DFT results

According to DFT (r2SCAN), FeB-type HfSi (Pnma, orthorhombic) has a real part of the dielectric function at 633 nm of 0.50 and an optical dielectric constant (imaginary part, 633 nm) of 20. According to r2SCAN+rVV10, PtRhTe2 (R3m, rhombohedral) has a real part of the dielectric function at 633 nm of -5.5 and an optical dielectric constant (imaginary part, 633 nm) of 18. According to DFT (r2SCAN), Cu5Zn2Ge (I4/mmm, tetragonal) has a real part of the dielectric function at 633 nm of -14 and an optical dielectric constant (imaginary part, 633 nm) of 14. At the DFT (r2SCAN) level, Ti4IrN2 (Cmcm, orthorhombic) shows a real part of the dielectric function at 633 nm of 0.42 and an optical dielectric constant (imaginary part, 633 nm) of 27.